Calculated properties

trigonal SnGe7Si4 (P3m1) was studied in PET-MAD-S 1.6 (machine-learned potential), where its single-crystal elastic constant C44 equals 34.29 GPa, its νH equals 0.247 and its Vickers hardness (empirical model) equals 6.227 GPa.
hexagonal Ba2RbPCl2 (P-6m2) was studied in PET-OMAD-S (machine-learned potential), where its single-crystal elastic constant C44 equals 12.72 GPa.